DFT results

Task: estimate the HSE06 ΔSCF result for an As atom (bonded to 2 Ga at 2.42 to 2.54 Å, 1 Al at 2.51 Å and 1 In at 2.62 Å; 1.5 Å from the defect's centre; 0.7 Å into the In0.5Ga0.5As from the interface) at an As dangling bond (backed by two Ga and one In) with added F (charge -2; 0.7 Å into the amorphous Al2O3 from the interface) in a stack of Al2O3-covered In0.5Ga0.5As(110) (remark: atoms' shifts narrowly missed their lab check; one small model of the interface; the alloy is an ordered stand-in; the passivant doesn't stay bonded at the defect; the defect has rebonded away from its first site).
Answer: E_B(As 3d) − ⟨E_B⟩(As 3d inside defect-free In0.5Ga0.5As) -0.58 eV